[RPA+rSE@PBEsol//r2SCAN+rVV10] AlCl3 adsorbed on α-cristobalite SiO2(101) with 2.4 OSiMe3 and 2.4 OH per nm², coverage 0.61 per nm², intact (remark: not checked against measurements; distant slab atoms move, so it may depend on the cell's size; one of several forms of this termination; counts from the monomer, though the vapour can be largely dimers): Ead (negative values indicate attraction to the surface) = -1.51 eV
[r2SCAN] amorphous InGaZnO4 of low density (4.75 g/cm³), Ga atom (bonded to 4 O; 3.77 Å from the defect) at an O vacancy holding one H (charge -1; as H on metal; the missing O was bonded to 2 In, 1 Ga and 1 Zn; nearest metals Ga at 1.7 Å, Zn at 2.6 Å, In at 2.6 Å, In at 3.0 Å and Zn at 3.4 Å) (remark: such values missed their lab check; a learned potential made the glass; it may ionize in a larger cell; metals trap two of the electrons, and in HSE06 such forms are almost never as stable as charge +1; includes a lasting rearrangement of the glass): ⁷¹Ga quadrupolar coupling constant C_Q = -18.6 MHz, electric-field-gradient (EFG) asymmetry η = 0.62
[B2GP-PLYP-D3(BJ)//ωB97X-D3(BJ)] the gas-phase ion-pair formation e⁻ + SnCl2(OH)2 → SnCl2(OH)⁺ + OH⁻ + e⁻ (remark: not checked against measurements): thermodynamic energy threshold E_thr at 0 K = 10.36 eV
[HSE06-D3(BJ)//r2SCAN+rVV10] amorphous Ta2O5 with 4.7 OH per nm², reaction [C4H9S]* + MoO2Cl2 → Cl* + [C4H9S]MoO2Cl at a full inhibitor layer of butanethiol (bound by BuSH + OH* → C4H9S* + H2O; 3.1 per nm²), 1.27 nm² cell (remark: not checked against measurements; one patch of a glass that a learned potential made; the slab has a lower form): adsorbed-product state energy with respect to the isolated reactants = -1.35 eV, energy of the separated products relative to the separated reactants = 0.09 eV
[LDA] antipolar orthorhombic (Pbca) Hf0.5Zr0.5O2 with Sn on 37.5% of the cation sites, stress-free, one quasi-random Sn12Hf10Zr10O64 cell (remark: not checked against measurements): shortest lattice parameter of the pseudocubic cell = 4.971 angstrom, second-longest pseudocubic lattice parameter = 5.024 angstrom, largest pseudocubic lattice parameter = 5.179 angstrom
[HSE06] α-Si3N4, Zr atom occupying a Si lattice site, at the 6c position, 4 × N at ⟨d⟩ = 1.74 Å (remark: less sure for a partly filled d or f shell; the host's gap may be too narrow): E(0/-) - E_VBM = 4.93 eV, E_CBM - E(0/-) = 1.20 eV
[HSE06-D3(BJ)//r2SCAN+rVV10] amorphous Al2O3 with 7.2 OH per nm², reaction SiMe2(tBu)(NMe2) → SiMe2(tBu)* + NMe2* (SiMe2(tBu)(NMe2) = (tert-butyl)(dimethylamino)dimethylsilane), 1.11 nm² cell (remark: not checked against measurements; one patch of a glass that a learned potential made; other bonds change too; the slab has a lower form): adsorbed-product state energy with respect to the isolated reactants = -1.07 eV
[harmonic transition-state theory on r2SCAN+rVV10//rev-vdW-DF2] reaction H2* → 2 H* on Si-terminated CoSi2(111) precovered with 2.0 Co(Cp) per nm², slab cell with a surface area of 1.49 nm² (remark: the same calculation in rev-vdW-DF2 missed its lab check on clean surfaces' barriers): log10 k_fwd (s⁻¹) at 200 °C = 2.3, log10 k_fwd (s⁻¹) at 300 °C = 3.8, log10 k_fwd (s⁻¹) at 400 °C = 4.9, log10 of the reverse reaction rate per site in s⁻¹ at unit coverages and 300 °C = -0.8, log10 of the reactive sticking probability at 300 °C, assuming no blocking by the layer = -9.0